Calculated properties

Within DFT (r2SCAN), SrLaSi4N7 [P63mc] is found to have a volume of 13 A^3/atom.

Within DFT (r2SCAN), CoRh2Ir [I-4m2] is found to have a volume of 13 A^3/atom.